Calculated properties

Crystal & Space group & System & Method & Remark & Result \\
\hline
lanthanum lutetium oxide LaLuO$_3$ & P3m1 & +2.4% biaxial strain in the (0001) plane, other dimensions held & MACE-MPA-0 (machine-learned potential) & - & strain energy per atom 15.77 meV atom⁻¹; mean in-plane normal stress in the tension-positive convention 6.779 GPa \\
TiZrPbSrO$_6$ & F-43m & +1.2% biaxial strain in the (001) plane & DFT-PBE & - & strain energy per atom 3.743 meV atom⁻¹; mean in-plane normal stress in the tension-positive convention 3.719 GPa \\
nickel sulfide Ni$_5$S$_8$ & C2/m & +2% biaxial strain in the (001) plane, other dimensions held & MACE-MPA-0 (machine-learned potential) & - & strain energy per atom 6.562 meV atom⁻¹; mean in-plane normal stress in the tension-positive convention 3.171 GPa \\
ordered PdGe$_{0.5}$Si$_{0.5}$ & Pmc2$_1$ & +1.5% shear strain between [001] and [010] & SevenNet-0 (machine-learned potential) & - & strain energy per atom 0.422 meV atom⁻¹; shear stress component 0.576 GPa \\
lead zirconium titanium oxide Pb$_2$ZrTiO$_6$ & P4mm & -2% biaxial strain in the (001) plane & revPBE & doubtful: it includes the strain energy of another functional's geometry & strain energy per atom 0.473 meV atom⁻¹ \\
ordered Ta$_{0.5}$Nb$_{0.5}$Ru$_3$ & P4/mmm & -1.5% uniaxial strain along [100] & DFT-PBEsol & doubtful & strain energy per atom 2.442 meV atom⁻¹ \\
intermetallic MnCo$_4$Ni$_3$ & P-4m2 & -3% biaxial strain in the (100) plane & MEAM (force field) & - & strain energy per atom 17.10 meV atom⁻¹; mean in-plane normal stress in the tension-positive convention -8.531 GPa \\
barium strontium zirconium oxide BaSrZr$_2$O$_6$ & Amm2 & +1% biaxial strain in the (001) plane, other dimensions held & SevenNet-0 (machine-learned potential) & - & strain energy per atom 3.285 meV atom⁻¹; mean in-plane normal stress in the tension-positive convention 3.397 GPa \\
CaF2 & Fm-3m & +2% biaxial strain in the (001) plane & SevenNet-0+D3(BJ) (machine-learned potential) & - & strain energy per atom 5.375 meV atom⁻¹; mean in-plane normal stress in the tension-positive convention 3.144 GPa \\
ordered Si$_{0.5}$Ge$_{0.5}$ & P3m1 & -1% biaxial strain in the (10-10) plane & Tersoff (force field) & - & strain energy per atom 2.496 meV atom⁻¹; mean in-plane normal stress in the tension-positive convention -1.903 GPa \\
Si$_2$GeO$_6$ & C222 & -2.4% biaxial strain in the (001) plane, other dimensions held & rigid-ion Morse (force field) & - & strain energy per atom 14.75 meV atom⁻¹; mean in-plane normal stress in the tension-positive convention -6.867 GPa \\
Ag2Na2Cl3Br & Pmm2 & +2.4% biaxial strain in the (001) plane & PET-OMAD-S (machine-learned potential) & - & strain energy per atom 4.079 meV atom⁻¹; mean in-plane normal stress in the tension-positive convention 1.219 GPa \\
HgSnCO & R3m & +3.6% shear strain between [1-100] and [0001] & DFT-PBE & - & strain energy per atom 2.224 meV atom⁻¹; shear stress component 1.071 GPa \\
intermetallic PtAgCuAl & Pmmm & +3.6% uniaxial strain along [001], other dimensions held & EAM (force field) & doubtful: it relaxed to a cell whose proportions differ from the given one's by over 8% & strain energy per atom 10.70 meV atom⁻¹; σ (uniaxial, tension positive) 6.120 GPa \\
Sr3ZrHfTiO9 & Amm2 & -1.5% biaxial strain in the (100) plane & DFT (LDA) & - & strain energy per atom 7.736 meV atom⁻¹; mean in-plane normal stress in the tension-positive convention -6.321 GPa \\
B8N7P & Cm & -0.8% uniaxial strain along [100] & PET-MAD-S 1.6 (machine-learned potential) & - & strain energy per atom 1.052 meV atom⁻¹; σ (uniaxial, tension positive) -6.492 GPa \\